First-principles data

Compound  Symmetry  Theory  Result  lab value
Ta3SiGe4  P-43m  DFT (r2SCAN)  ρ 7.412 g/cm^3; ⟨dNN⟩ 2.457 Å; cell parameter a 5.779 Å; average nearest-neighbor distance around Si (CN = 4) 2.411 Å; average nearest-neighbor distance around Ta (CN = 4) 2.534 Å  -
Li2MgZrS4  P2/m  DFT-PBEsol  ρ 3.083 g/cm^3; ⟨dNN⟩ 2.560 Å; cell parameter a 6.313 Å; length of lattice vector b 3.664 Å; cell length c 6.350 Å; cell angle beta (conventional cell) 109.1 degrees  -
CuAu3  P63/mmc  DFT (r2SCAN)  ρ 16.80 g/cm^3; ⟨dNN⟩ 2.782 Å; cell parameter a 5.631 Å; cell length c 4.713 Å; average nearest-neighbor distance around Cu (CN = 12) 2.832 Å; average nearest-neighbor distance around Au (CN = 12) 2.841 Å  -
ordered Pd3PtZn1.5Cd0.5  I4mm  DFT (r2SCAN)  ρ 12.52 g/cm^3; ⟨dNN⟩ 2.661 Å; cell parameter a 4.047 Å; cell length c 21.66 Å; average nearest-neighbor distance around Zn (CN = 12) 2.719 Å; average nearest-neighbor distance around Cd (CN = 12) 2.779 Å  -
In2AsPS6  Imm2  hybrid DFT (HSE06)  ρ 3.268 g/cm^3; ⟨dNN⟩ 2.287 Å; cell parameter a 7.206 Å; length of lattice vector b 8.133 Å; cell length c 9.154 Å; average nearest-neighbor distance around P (CN = 4) 2.048 Å  -
germania  Ibam  DFT (r2SCAN)  ρ 3.961 g/cm^3; ⟨dNN⟩ 1.734 Å; cell parameter a 4.875 Å; length of lattice vector b 11.36 Å; cell length c 9.507 Å; average nearest-neighbor distance around Ge (CN = 4) 1.739 Å  GeO2 (phase not stated): density = 4.228 g/cm³ (298 K)
Cu2CoGeO5  C2/m  DFT (r2SCAN)  ρ 5.337 g/cm^3; ⟨dNN⟩ 1.836 Å; cell parameter a 9.759 Å; length of lattice vector b 6.063 Å; cell length c 8.072 Å; cell angle beta (conventional cell) 118.1 degrees  -
Cu2ZnGeTeSe3  Cm  DFT (r2SCAN)  ρ 5.662 g/cm^3; ⟨dNN⟩ 2.430 Å; cell parameter a 8.087 Å; length of lattice vector b 8.019 Å; cell length c 6.962 Å; cell angle beta (conventional cell) 125.1 degrees  -